First-principles data

compound & space group & system & functional & result & lab value \\
\hline
AlCo$_4$Nb & F$\bar{4}$3m & zinc-for-aluminum substitution (ZnAl), on 1 of 4 sublattice sites & r²SCAN & density of states within about 0.4 eV of the Fermi level 0.954 states/eV per atom; spin polarisation near the Fermi level -46.50 %; net spin moment of the cell 23.3 μB; largest spin moment on one atom 1.735 μB & - \\
alpha-silver gallate & - & antimony-for-silver substitution (SbAg), on 1 of 7 sublattice sites & PBEsol & theoretical widest gap near the Fermi level 0.791 eV; theoretical gap between filled and empty levels 0.000 eV & undoped AgGaO2 (α, R-3m): band gap = 2.4 eV \\
AgBSe$_2$(110) surface & I$\bar{4}$2d & 10.0 Å thin film & rev-vdW-DF2 & ionization potential 5.56 eV & - \\
La$_5$As$_4$Sb & Immm & germanium-for-arsenic substitution (GeAs) (site 1 of 2), on 1 of 12 sublattice sites & r²SCAN & lattice constant a 4.427 Å; lattice constant b 6.290 Å; lattice constant c 22.23 Å; mean distance from the doped site to its 6 nearest neighbours 3.154 Å; change in volume per atom 0.182 % & - \\